r2SCAN gives LiSrSb (Pnma) a density of 4.35 g/cm³ and a cohesive energy of 3.11 eV/atom.
r2SCAN gives tetragonal Ti$_{5}$V$_{2}$Re (I4/mmm, #139) a density of 6.87 g/cm³, an energy above competing phases of 17 meV/atom, a cohesive energy of 5.17 eV/atom and a states at Fermi level of 0.80 per eV per atom.
r2SCAN gives Tl2RuBr6 (C2/m) a density of 5.97 g/cm³, an energy above competing phases of -42 meV/atom and a cohesive energy of 2.75 eV/atom.
r2SCAN predicts that tetragonal Mg$_{5}$Ni$_{2}$Fe$_{5}$O$_{7}$ (P4/mmm, #123) has a density of 5.53 g/cm³, an energy above competing phases of 79 meV/atom, a cohesive energy of 5.03 eV/atom and a states at Fermi level of 0.27 per eV per atom.
r2SCAN predicts that tetragonal HfCuSi$_{2}$ (P4/nmm, #129) has a density of 8.22 g/cm³, an energy above competing phases of 7 meV/atom, a cohesive energy of 5.37 eV/atom and a states at Fermi level of 0.34 per eV per atom.
r2SCAN predicts that brookite (TiO$_{2}$) has a density of 4.12 g/cm³, an energy above competing phases of -146 meV/atom and a cohesive energy of 6.78 eV/atom. Experiment gives it a density of 4 g/cm³ (brookite). Experiment gives TiO2 (phase not stated) a cohesive energy of 1913 kJ/mol (standard enthalpy of atomisation at 298 K).
r2SCAN gives tetragonal Zr$_{2}$Ni$_{2}$Sn (P4/mbm, #127) a density of 8.14 g/cm³, an energy above competing phases of 46 meV/atom, a cohesive energy of 5.38 eV/atom and a states at Fermi level of 0.46 per eV per atom.
r2SCAN+rVV10 gives tetragonal KAgZnTe$_{2}$ (I$\bar{4}$m2, #119) a density of 5.43 g/cm³, an energy above competing phases of 48 meV/atom and a cohesive energy of 2.77 eV/atom.